DFT results

Q: What does PBEsol on r2SCAN geometries give for one impact of a neutral 50 eV Kr atom on bare silicon (100) with p(2×2) dimer buckling (0 K slab, normal-incidence trajectory whose line lies 1.79 Å from one Si at the top and 0.84 Å from another Si 1.4 Å under the top) (remark: not checked against measurements; a longer run might end differently; not converged with the k-mesh; one trajectory, not a mean)?
A: The lasting change in total energy on going from the undisturbed target and free incident particle to the relaxed target plus any departed particles at rest is 6.82 eV.

Q: What does r2SCAN molecular dynamics give for the recoil ejection of S from the surface of monolayer of MoS2, then modified (S replaced by 2 O: 2.9 per nm²) (single trajectory, S bonded to 4 Mo atoms of the slab and 2.17 Å lower than the highest atom, given 7.75 eV of kinetic energy along the outward normal, 1.40 nm² supercell, T = 0 K)?
A: The increase in potential energy at t = 106.12 fs is 6.45 eV, the increase in potential energy at t = 130.12 fs is 6.40 eV, the increase in potential energy at t = 151.12 fs is 6.01 eV and the increase in potential energy at t = 172.12 fs is 5.86 eV.

Task: estimate the r2SCAN result for a Ga atom (bonded to 5 O; to 4 O without the defect; 3.34 Å from the defect) at an O vacancy (charge 0; the missing O was bonded to 2 Ga and 1 Zn; nearest metals Zn at 1.5 Å, Ga at 1.6 Å, Ga at 1.8 Å, Ga at 3.1 Å and Ga at 3.3 Å) in amorphous Ga-Zn-O with Ga:Zn = 2:1 (remark: such values missed their lab check; a learned potential made the glass).
Answer: nuclear quadrupole coupling constant C_Q of ⁷¹Ga -13.8 MHz and quadrupolar asymmetry parameter ηQ 0.35

Task: estimate the r2SCAN on HSE06 geometries result for N on O's site next to a vacancy of Y in cubic Y2O3 [Ia-3] (charge -1, spin 1/2, on the Y site with 6 O at a mean 2.28 Å, about C1 symmetry, nucleus: Y with 6 O at 2.24 to 2.33 Å, 5.0 Å from the atom with the most spin) (remark: this charge is never the stable one; the isotropic part lacks core polarization).
Answer: A_iso(⁸⁹Y) -2.41 MHz and ⁸⁹Y uniaxial hyperfine constant (A∥ − a_iso)/2 -0.24 MHz

Q: What does rev-vdW-DF2 give for the surface reaction Al(Me-amd)(CH3)* ⟶ Al(CH3)* + Me-amd* on an Al-terminated Ni2Al3(10-11) slab (Me-amd: N,N'-dimethylacetamidinate) (remark: this method puts whole depositions too far uphill)?
A: The ΔE_rxn (species adsorbed separately) is 0.02 eV.

Task: estimate the RPBE//rev-vdW-DF2 result for the reaction 11/4 Hf(N(CH3)2)4(g) + 1/2 Si2Cl6(g) → Hf2Si(s) + 3/4 HfCl4(g) + 11 CH3NCH2(g) + 11/2 H2(g) (remark: this method missed its lab check, putting depositions too far uphill).
Answer: electronic energy change of the reaction, ΔE 11.49 eV, free energy of reaction, ΔGr, at 200 °C and a partial pressure of 1 bar for each gas 0.23 eV, free energy of reaction, ΔGr, at 300 °C and a partial pressure of 1 bar for each gas -1.73 eV and free energy of reaction, ΔGr, at 400 °C and a partial pressure of 1 bar for each gas -3.69 eV

Task: estimate the r2SCAN result for an O atom (bonded to 2 In and 2 Ga; 3.96 Å from the defect) at interstitial H (charge -1; as a hydroxyl; nearest metals Zn at 2.6 Å, In at 2.9 Å, In at 2.9 Å, Ga at 3.0 Å and In at 3.1 Å) in In-Ga-Zn oxide (amorphous, 3:1:1 metal atomic ratio) (remark: not checked against measurements; a learned potential made the glass; it may ionize in a larger cell; metals trap two of the electrons, and in HSE06 such forms are almost never as stable as charge +1; without the cell's charged background, about 0.2 eV higher per unit of positive charge; with the core hole its sign may differ).
Answer: initial-state O 1s core-level shift (CLS) from the mean O binding energy in the defect-free film 0.94 eV and initial-state chemical shift of the O 1s XPS binding energy from the same atom's defect-free value -0.01 eV

Task: estimate the r2SCAN+rVV10 result for a neutral Ga atom on Al's site in hydrogen-covered AlN(000-1) (H-covered to 0.75 monolayer, 1.00 nm² periodic surface cell).
Answer: net atomic charge of Ga from Bader analysis, second layer 1.67 e, net Bader charge on the Ga atom, fourth atomic layer 1.65 e and Bader atomic charge of Ga in layer 6 1.65 e

Task: estimate the ωB97X-D3(BJ) result for an intermediate in the homogeneous gas-phase conversion of Ta(OH)2I3 and H2O into Ta(OH)3I2 and HI via protolysis (on the singlet surface, old H-O bond retained and new Ta-O bond formed, other reacting bonds absent).
Answer: molar entropy at 298 K and 1 bar referenced to the isolated reactants -136.3 J/(mol K) and net charge of the first reactant fragment from Hirshfeld population analysis -0.12 e

Q: What does r2SCAN+rVV10 give for polar orthorhombic (Pca21) HfO2 with Y on 6.25% of the cation sites, Ce on 3.12% of the cation sites and compensating vacancies on 1.56% of the O sites (stress-free, one quasi-random Hf29Y2CeO63 cell, single domain, axis 1 the long one and 3 along the polarization as counted from fluorite) (remark: not checked against measurements)?
A: The piezoelectric tensor element e33 is -1.33 C m⁻², the piezoelectric tensor element e31 is -1.29 C m⁻², the piezoelectric tensor element e32 is -1.42 C m⁻², the piezoelectric tensor element e15 is -0.15 C m⁻² and the piezoelectric tensor element e24 is 0.60 C m⁻².

Q: What does PBEsol on HSE06 geometries give for the C-O pair (C_Si–O_C) in beta-SiC (3C polytype, charge +1, spin 1/2, about C3v symmetry, nucleus: Si with 4 C at 1.87 to 1.94 Å, 3.05 Å from the atom with the most spin, mean of 6 alike)?
A: The site spin magnetisation (Voronoi-cell integration) is 0.018 electrons.

Q: What does HSE06 give for Ru on the In site in cubic InAl3P4 [P-43m, #215] (ordered alloy, chemical potentials referenced to the elemental phases) (remark: a hybrid suits this metal reservoir poorly; not checked against measurements)?
A: The midgap formation energy is 1.68 eV, the favoured charge state with the Fermi energy at the middle of the band gap is 0.00 e, the formation energy (charge +1, Fermi level at VBM) is 0.61 eV, the formation energy (charge 0, Fermi level at VBM) is 1.68 eV, the formation energy (charge -1, Fermi level at VBM) is 3.38 eV and the formation energy (charge -2, Fermi level at VBM) is 5.56 eV.